Calculations on substitutional copper on the lanthanum site in hexagonal lanthanum oxide (No. 164) with HSE06 (remark: less sure for a partly filled d or f shell; r2SCAN misplaces the host's 4f levels; a charge may not be stable; a lower state may be missing; the host's gap may be too narrow; this method missed its lab check) yield a transition level above valence band (-2/-4) of 5.02 eV and a transition level below conduction band (-2/-4) of 0.21 eV.
With G0W0@r2SCAN + r2SCAN relaxation energies, we obtain for substitutional rhodium on the yttrium site in yttrium aluminum garnet (YAG) (remark: less sure for a partly filled d or f shell; the host's gap may be too narrow; not converged with the cell's size; not checked against measurements) a transition level above valence band (+2/+1) of 1.25 eV.
With r2SCAN, we obtain for a beryllium–titanium defect pair (Be_Si–Ti_Si) in 4H-silicon carbide (lowest-energy structure taken separately for each charge) (remark: not checked against measurements) a transition level above valence band (-1/-2) of 0.80 eV, a pressure coefficient of the transition level's height above the valence band (-1/-2) of -1 meV/GPa and a pressure coefficient of the transition level's depth below the conduction band (-1/-2) of 4 meV/GPa.
Calculations on an aluminum–silicon defect pair (Al_Si–Si_N) in β-silicon nitride (No. 176) (N site type: 3 × Si at mean 1.73 Å, spin polarization 1 μB at q = +3 and 0 μB at q = +2, metastable minimum used for q = +2) with HISS (remark: one charge is never the lowest (negative U); this method missed its lab check) yield a transition level above valence band (+3/+2) of 1.13 eV and a transition level below conduction band (+3/+2) of 5.50 eV.
With PBEsol on r2SCAN geometries, we obtain for Zn interstitial in a-SiOCN with 11% H (ensemble mean over amorphous models, lowest-energy site in each) (remark: not checked against measurements; the glass is a bond-switching model) a transition level above valence band (+2/0) of 0.88 eV.
With G0W0@r2SCAN + r2SCAN relaxation energies, we obtain for interstitial Au in HfZrO4 (Cmmm) (remark: a lower state may be missing; spin-orbit coupling matters here, and is left out; less sure for a partly filled d or f shell; the carriers may be the host's own; an unsure finite-size correction; a charge may not be stable; the host's gap may be too narrow; not converged with the cell's size; not checked against measurements) a transition level above valence band (+4/+3) of 0.48 eV.
With HSE06, we obtain for Cl on O's site next to Ge on Zr's site in monoclinic ZrO2 (P21/c) (in its lowest form at each charge) (remark: not checked against measurements) a transition level above valence band (+1/-1) of 3.91 eV, a pressure coefficient of the transition level's height above the valence band (+1/-1) of 13 meV/GPa and a pressure coefficient of the transition level's depth below the conduction band (+1/-1) of -17 meV/GPa.
Calculations on Fe on Hf's site in monoclinic HfO2 (P21/c) with r2SCAN with HSE06 band edges (remark: less sure for a partly filled d or f shell; the host's gap may be too narrow; this method missed its lab check) yield a transition level above valence band (-1/-2) of 3.69 eV and a transition level below conduction band (-1/-2) of 1.99 eV.
Calculations on gold at an interstitial site in ordered Ga0.75Al0.25P (No. 215) (atomically ordered alloy) with DD-RSH-CAM (remark: a lower state may be missing; spin-orbit coupling matters here, and is left out; less sure for a partly filled d or f shell; this method missed its lab check) yield a transition level above valence band (+1/-1) of 1.67 eV and a transition level below conduction band (+1/-1) of 0.71 eV.
Calculations on Nb on Ga's site in wurtzite GaN (P63mc) (in its lowest form at each charge) with DD-r2SCAN (remark: not checked against measurements) yield a transition level above valence band (+2/+1) of 2.53 eV, a pressure coefficient of the transition level's height above the valence band (+2/+1) of -3 meV/GPa and a pressure coefficient of the transition level's depth below the conduction band (+2/+1) of 40 meV/GPa.
With r2SCAN, we obtain for a gold–oxygen defect pair (Au_Si–O_i) in diamond cubic silicon (No. 227) (lowest-energy structure taken separately for each charge) a transition level above valence band (+1/0) of 0.14 eV, a pressure coefficient of the transition level's height above the valence band (+1/0) of 0 meV/GPa and a pressure coefficient of the transition level's depth below the conduction band (+1/0) of -18 meV/GPa.
Calculations on substitutional strontium on the germanium site in cristobalite-like germanium diselenide (No. 122) with r2SCAN+rVV10 with HSE06 band edges (remark: a charge may not be stable) yield a transition level above valence band (+2/+1) of 0.35 eV, a transition level below conduction band (+2/+1) of 2.03 eV, a transition level above valence band (+1/0) of 0.48 eV and a transition level below conduction band (+1/0) of 1.89 eV.